Simulation summary

* NiAl (#221), free-standing (100) nanofilm (thickness 1.29 nm), 9 atomic layers, both faces Al-terminated, with 6.1 Cl atoms/nm² adsorbed in an ordered layer on the top face, 300 K, current along [010]: PBEsol on rescaled r2SCAN geometries (remark: not checked against measurements) ballistic conductance per unit width 14.4 G₀/nm, ballistic conductance normalised to cross-sectional area 0.864 ×10¹⁵ S/m², specific ballistic conductance (G/A) divided by its bulk value 0.868, conductivity relative to bulk at the same constant relaxation time 0.761, ballistic conductance normalised by that of the bare film for the same transport direction 0.903
* Ta(CH3)3Cl2* + NH3* formation from Ta(CH3)3(NH3)Cl2* on the (10-11) plane of ε-TaN with a terminating N layer: rev-vdW-DF2 (remark: the barrier may be far too high, as the path may not begin at the reactant's lowest pose) Ta-N bond length in the transition state (breaking bond) 3.20 Å, magnitude of the TS imaginary frequency with the slab atoms held fixed 162 cm⁻¹, q_ads(TS), net Bader charge -0.81 e, zero-point energy correction to the forward activation energy -0.11 eV
* an adlayer of atomic C on Al/Rh-terminated RhAl(110), 1.01 nm² cell: r2SCAN+rVV10//rev-vdW-DF2 (remark: not checked against measurements; the surface itself rearranges; may be far too high, as forms that rebuild the surface were set aside) average formation energy per adsorbate at a coverage of 9.9 nm⁻², relative to gas-phase CH4 and H2 3.63 eV
* isolated neutral Si–Bi atom pair, lowest electronic state found, relative to the separate atoms: scalar-relativistic PBE0 (remark: not checked against measurements; lacks spin-orbit coupling, which matters here) E_int at R = 1.6 Å 10.66 eV, E_int at R = 1.8 Å 2.641 eV, E_int at R = 2 Å -0.922 eV, E_int at R = 2.2 Å -2.188 eV
* aqueous oxidation of the Si-Si bond of SiH2(OH)-Si(SiH3)2GeH3 (a cluster model of SiGe) by HO2⁻, 3 further explicit waters, etchant at 1 mol/L, multistep oxidation: LC-ωPBE-D3(BJ)/SMD//B3LYP-D4 (remark: this method missed its lab check) maximum Gibbs energy rise from the reactants or any minimum to a later transition state at 25 °C 38.2 kJ mol⁻¹, log10 k (Eyring, per bond, k in s⁻¹, 25 °C, 1 M etchant) 6.1
* Ag at the [001] Σ13 (510) symmetric tilt grain boundary in fcc Cu, most stable site, one solute atom per 0.98 nm²: r2SCAN d_min(Ag-Cu) at the Ag solute 2.66 Å, net atomic charge of the Ag solute (Bader) -0.02 e, V_Voronoi of the Ag solute 15.4 Å³
* amorphous phase of In-Ga-Zn-O with 3:1:2 cation stoichiometry, In atom (neighbours O at 2.07, 2.08 and 2.12 Å; H at 1.76 Å; nearest metal Ga at 3.28 Å; 1.76 Å from the defect) at an O vacancy holding two H (charge +2; as one H on metal and a hydroxyl; the missing O was bonded to 2 In and 1 Ga; nearest metals In at 2.1 Å, In at 2.4 Å, Ga at 2.4 Å, Ga at 3.2 Å and Zn at 3.5 Å): HSE06 on r2SCAN geometries (remark: such values missed their lab check, which had only other elements; a learned potential made the glass) C_Q(¹¹⁵In) -163 MHz, EFG tensor asymmetry 0.89
* the third intermediate in the aqueous cleavage of the Si-O bond of Si(NH2)2(OH)-OSiH3 (a cluster model of silicon oxynitride) by H3PO4, 3 further explicit waters, etchant at 1 mol/L, associative path; at this point: adduct: B3LYP-D4/C-PCM length of the Si–O bond to the leaving group 1.696 Å